Calculated properties

r²SCAN+rVV10 run on VCr3 in P4/mmm, neutral Cr-on-V antisite, 32-atom cell finished: DOS within ~0.4 eV of E_F = 0.558 states/eV per atom
optB88-vdW run on Ti6ZnBi in P-6m2, Pb atom occupying a Bi lattice site (PbBi), 1 in every 6 substituted (remark: doubtful: the average over energy may be far from the value at the Fermi level itself, and can even change the other way) finished: DOS within ~0.4 eV of E_F = 1.225 states/eV per atom
DFT (PBEsol) run on Zr4RhGe in I422, Sn atom occupying a Ge lattice site (SnGe), 1 in every 4 substituted finished: DOS within ~0.4 eV of E_F = 1.000 states/eV per atom
HSE06 hybrid DFT run on Cs2PdCuCl6 in I4/mmm, S atom occupying a Cl lattice site (SCl) (next to 1 Cu), 1 in every 24 substituted finished: DOS within ~0.4 eV of E_F = 0.283 states/eV per atom
r2SCAN meta-GGA run on MgYAgAu in I4/mmm finished: DOS within ~0.4 eV of E_F = 0.503 states/eV per atom, shear modulus (VRH average) = 31.06 GPa, E_Hill = 82.23 GPa, enthalpy of mixing ΔH_mix from the P4/mmm end members MgYAu2 and MgYAg2 = -10.79 meV atom⁻¹, VRH Poisson's ratio = 0.324, aggregate compressional wave velocity V_P = 3.765 km s⁻¹
r2SCAN meta-GGA run on MgHf4Zr5 in P4/mmm finished: DOS within ~0.4 eV of E_F = 1.190 states/eV per atom
DFT-LDA run on Sc3RuCoGa4 in P-6 finished: DOS within ~0.4 eV of E_F = 0.582 states/eV per atom
r²SCAN+D3(BJ) run on VTeSe4 in C2/m, Sb substituting for Te, 1 in 6 finished: DOS within ~0.4 eV of E_F = 0.305 states/eV per atom, spin polarization ratio near the Fermi energy = 40.44 %, total spin moment per cell = 7.276 Bohr magnetons, maximum atom-resolved spin moment = 1.613 Bohr magnetons
HISS run on Ni3CuAl4 in Im-3m, Zn atom occupying an Al lattice site (ZnAl), 1 in every 16 substituted finished: DOS within ~0.4 eV of E_F = 0.245 states/eV per atom
r2SCAN meta-GGA run on Ni5Cu7 in C2/m finished: DOS within ~0.4 eV of E_F = 1.095 states/eV per atom
OFR2 run on Ti3Al in Pm-3n, Hg substituting for Al, 1 in 8 finished: DOS within ~0.4 eV of E_F = 1.377 states/eV per atom
HISS run on Cu2Al3 in P-3m1 finished: DOS within ~0.4 eV of E_F = 0.196 states/eV per atom
AM05 run on Y2NO in R-3m finished: DOS within ~0.4 eV of E_F = 0.249 states/eV per atom
PBEsol+SOC run on MoNi2Si3 in Pmc21, Fe substituting for Mo, 1 in 4 finished: DOS within ~0.4 eV of E_F = 0.329 states/eV per atom, total spin moment per cell = 1.311 Bohr magnetons, maximum atom-resolved spin moment = 1.110 Bohr magnetons, maximum magnitude of the site-projected orbital moment = 0.023 Bohr magnetons
mBEEF run on Mg2CuGa8 in Cmmm finished: DOS within ~0.4 eV of E_F = 0.338 states/eV per atom
r2SCAN meta-GGA run on PrBi2O4I in P4/mmm, neutral O monovacancy (VO), cell size N_atoms = 32 finished: DOS within ~0.4 eV of E_F = 0.290 states/eV per atom, spin polarization ratio near the Fermi energy = 91.27 %, total spin moment per cell = 7.974 Bohr magnetons, maximum atom-resolved spin moment = 1.821 Bohr magnetons
HSE06 hybrid DFT run on ScNi4Au in F-43m finished: DOS within ~0.4 eV of E_F = 0.496 states/eV per atom
HSE06 hybrid DFT run on 1T-HfTe2 in P-3m1, Y atom occupying a Hf lattice site (YHf), 1 in every 9 substituted (remark: doubtful) finished: DOS within ~0.4 eV of E_F = 0.146 states/eV per atom
HSE06 hybrid DFT run on L12 ScIr3 in Pm-3m, neutral Ir vacancy, 32-atom cell finished: DOS within ~0.4 eV of E_F = 0.657 states/eV per atom
r2SCAN meta-GGA run on TiMo2SiC4 in P3m1, neutral Ti vacancy, 32-atom cell finished: DOS within ~0.4 eV of E_F = 0.300 states/eV per atom
HSE06 hybrid DFT run on Pt4GaSn in P4/mmm, neutral Sn monovacancy (VSn), cell size N_atoms = 24 finished: DOS within ~0.4 eV of E_F = 0.316 states/eV per atom
optB86b-vdW run on W2TiMoS8 in P3m1, Bi atom occupying a Mo lattice site (BiMo), 1 in every 4 substituted finished: DOS within ~0.4 eV of E_F = 0.252 states/eV per atom
HSE06 hybrid DFT run on MnFeCu4Ga6 in I4/mmm finished: DOS within ~0.4 eV of E_F = 0.197 states/eV per atom, spin polarization ratio near the Fermi energy = -4.22 %, maximum atom-resolved spin moment = 3.417 Bohr magnetons
r2SCAN meta-GGA run on TaWAs2 in Pmn21 finished: DOS within ~0.4 eV of E_F = 0.382 states/eV per atom, enthalpy of mixing ΔH_mix from the Pnma end members WAs and TaAs = -18.93 meV atom⁻¹